Simulation summary

the NH3* + F* → NH2* + HF* reaction on the θ phase of CuAl2, (101) surface, Al/Cu-terminated was studied in RPBE//rev-vdW-DF2 (remark: not checked against measurements), where its ΔE_rxn (species adsorbed separately) equals 1.21 eV.

Within r2SCAN+rVV10//rev-vdW-DF2, the surface reaction Rh(acac)2(ads) + H(ads) → Rh(acac)(ads) + Hacac(ads) on Rh(100) (Hacac: acetylacetone (enol), acac: acetylacetonate) (remark: this method puts whole depositions too far uphill) is found to have a ΔE_rxn (species adsorbed separately) of -0.07 eV.

The reaction Si-O + H2S → Si-SH + H-O of one molecule with one Si-O bond in amorphous HfSiO4 (at one 1.66 Å bond picked as typical, with the attacked Si bonded to 4 O, and the leaving O to 1 Si and 2 Hf at angles of 100° and 101° to the bond) was studied in PBE0-D3(BJ) on r2SCAN+rVV10 geometries (remark: not checked against measurements; a learned potential made the glass; the search is unsure in glasses with a metal), where its energy of the molecular precursor state relative to the gas-phase molecule plus the empty glass equals -0.02 eV.

Within PBEsol on rescaled r2SCAN geometries, one H atom captured by the Si monovacancy in cubic CoSi2 (Fm-3m, cubic) (remark: not checked against measurements) is found to have a log₁₀ c_v for 50% H trapping at 100 °C (c_v in vacancies per host atom) of -12.1, a log₁₀ c_v for 50% H trapping at 400 °C (c_v in vacancies per host atom) of -6.9 and a log₁₀ c_v for 50% H trapping at 800 °C (c_v in vacancies per host atom) of -4.5.

Within r2SCAN meta-GGA, an O atom (bonded to 3 Ga; 2.74 Å from the defect) at an O vacancy with two H 2.7 and 4.2 Å away (charge +2; as one H on metal and a hydroxyl; the missing O was bonded to 3 Ga; the metals nearest to the vacant site are Ga at 2.0 Å, Ga at 2.1 Å, Ga at 2.4 Å, Ga at 2.8 Å and Ga at 3.4 Å) in amorphous GaZnO_x (Ga/Zn = 5/1) (remark: such values missed their lab check; a learned potential made the glass) is found to have a ¹⁷O C_Q of 5.49 MHz and a η_Q of 0.44.

Vacancy-assisted Re migration in hexagonal WC (P-6m2, hexagonal) (W-substitutional, in a pair with V_W, rich limits at Δμ_i = 0 or zero vacancy formation energy, whichever is reached first, without other compounds) was studied in PBEsol on r2SCAN geometries (remark: the same calculation in r2SCAN missed its lab check; diffusion in real samples may be far faster), where its activation energy of diffusion with equilibrium vacancies, W-rich equals 10.84 eV and its activation energy of diffusion with equilibrium vacancies, C-rich equals 10.35 eV.

the reaction Ru(MeCp)2* → Ru(cyclo[C(CH2)CHCHCHCH])(MeCp)* + H* on Ru(0001) precovered with 7.5 CO per nm² (1.59 nm² cell) was studied in harmonic transition-state theory on optB88-vdW//rev-vdW-DF2 (remark: the same calculation in rev-vdW-DF2 missed its lab check on clean surfaces' barriers; may be too fast, as any rise to the separated fragments isn't counted), where its log10 k_fwd (s⁻¹) at 200 °C equals 9.0, its log10 k_fwd (s⁻¹) at 300 °C equals 9.6 and its log10 k_fwd (s⁻¹) at 400 °C equals 10.1.

C-doped GaAlAs2 (P-4m2, 1.56% of As sites substituted, 3.4×10²⁰ cm⁻³) (ordered alloy phase, periodic dopants in the neutral charge state, undoped r2SCAN lattice vectors, spin-orbit effects omitted) was studied in LAK on r2SCAN geometries (remark: not checked against measurements), where its ε_v − ε_F equals 0.115 eV and its conduction band edge energy measured from the Fermi level equals 1.902 eV.